Crystal & Symmetry & Theory & Magnetic moment per atom [μ_B/atom] \\
\hline
Hf2Pt3 & I4/mmm & DFT-r2SCAN & 0.00 \\